Calculated properties

Co2V2O7 (cobalt pyrovanadate) in C2/m, no. 12, (010) facet, film thickness 12.7 Å
functional: HSE06
net spin moment: 0.55 μ_B/atom

CaGe2P2 in R-3m, no. 166, neutral argon at an interstitial site (Ar(i)), periodic cell with 35 atoms
functional: r2SCAN+SOC
mean density of states in a window of roughly ±0.4 eV centred on EF: 0.116 states/eV per atom

In5La4Y(110) surface in P4/mmm, no. 123, film thickness 10.8 Å
functional: r2SCAN+D3(BJ)+SOC
remark: doubtful: it includes the strain energy of another functional's geometry
E_surf: 1.00 J/m2

A15 Nb3Si, arsenic-on-silicon substitution (As(Si)), 1 out of 8
functional: r2SCAN+SOC
mean density of states in a window of roughly ±0.4 eV centred on EF: 0.988 states/eV per atom

La4GeP2 in Cmcm, (110) surface, 8.1 Å film
functional: LDA
mean density of states in a window of roughly ±0.2 eV centred on EF: 0.796 states/eV per atom

HfMoO4 in I41/amd, neutral Xe interstitial, 24-atom cell, from the pure elements
functional: r2SCAN+rVV10
remark: doubtful
formation energy E_f: 11.81 eV

Bi2NiO6 in P42/mnm, no. 136, sulfur-on-oxygen substitution (S(O)) (next to 1 Ni), 1 out of 24
functional: r2SCAN
mean density of states in a window of roughly ±0.4 eV centred on EF: 0.116 states/eV per atom
near-EF spin polarization: 12.12 %
total spin magnetic moment of the cell: 7.539 μB
maximum spin magnetic moment on a single atom: 1.663 μB

AsCrTe in P213, no. 198
functional: TASK
net spin moment: 1.00 μ_B/atom

Cu3NiPt2, (001)-oriented film, thickness t ≈ 11 Å (ordered-cell indices), Ru substitution at the outermost Cu sites
functional: PBEsol
⟨dNN⟩: 2.557 Å
height difference Δz between the highest and lowest atoms: 9.171 Å
separation between a replacement atom and the closest atom in the rest of the thin film: 2.546 Å

CdMgZn4Te6 in Cm
functional: r2SCAN
Zn–neighbour distance averaged over the 4 closest atoms: 2.670 Å
Mg–neighbour distance averaged over the 4 closest atoms: 2.757 Å

AlNaSe2(110) surface in I-42d, no. 122, film thickness 4.7 Å
functional: r2SCAN
E_surf: 0.25 J/m2

SrHOCl in P63mc, (11-20) surface, 8.2 Å film
functional: PBEsol
ionization potential: 5.91 eV

BiSe4Tl5(010) surface in C2/m, no. 12, film thickness 8.6 Å
functional: PBEsol
EA: 3.65 eV

orthorhombic CaZrO3 in Pnma
functional: vdW-DF2
remark: doubtful: it includes the strain energy of another functional's geometry
E_f: -3.68 eV atom⁻¹
experiment: formation enthalpy = -1765.2 kJ/mol (298 K)

ordered In0.25Al0.125Ga0.625P0.75Sb0.25 in Cm, no. 8
functional: r2SCAN
energy relative to the composition-weighted average of InGa3P3Sb and InAl3P3Sb in their P3m1 forms: 14.18 meV/atom

CoPt3Ni3, (010) film, about 7 Å thick (on the ordered crystal's own axes)
functional: HSEsol
net spin moment: 0.85 μ_B/atom

Ru7Si8Zn in Fd-3m, no. 227, large pair separation
functional: r2SCAN
mean density of states in a window of roughly ±0.4 eV centred on EF: 0.220 states/eV per atom
pair association energy (negative favors association): -0.111 eV

CdMgS6Zn4 in R3, no. 146, neutral vacancy on the cadmium sublattice (V(Cd)), supercell size: 48 atoms, reference: pure elements
functional: r2SCAN
formation energy E_f: 4.51 eV

BaH4O4P2 in Ccce, no. 68, neutral copper at an interstitial site (Cu(i)), periodic cell with 44 atoms
functional: rVV10
computed width of the largest electronic gap close to EF: 1.868 eV
computed energy gap between occupied and unoccupied states: 0.331 eV

ClO4Y3 in Cmcm, no. 63, neutral vacancy on the oxygen sublattice (V(O)) (site 1 of 3), periodic cell with 32 atoms
functional: HISS
computed width of the largest electronic gap close to EF: 4.202 eV
computed energy gap between occupied and unoccupied states: 1.919 eV

Fe2PtPdNi2 in P4/mmm, (101) surface, 10.2 Å film
functional: EAM (force field)
E_surf: 2.06 J/m2

Hg2Mo2O7 in P2/c, no. 13, cadmium-on-mercury substitution (Cd(Hg)), 1 out of 8
functional: PBEsol
substitution energy: -0.64 eV

orthorhombic Ba2SiO4 in Pnma, B substituting for Si, 1 in 4
functional: HISS
computed width of the largest electronic gap close to EF: 3.910 eV
computed energy gap between occupied and unoccupied states: 2.501 eV
total spin magnetic moment of the cell: 1 μB
maximum spin magnetic moment on a single atom: 0.611 μB

Sr2SnO4 in Cmce, (110) surface, 10.4 Å film
functional: r2SCAN+D3(BJ)
ionization potential: 5.31 eV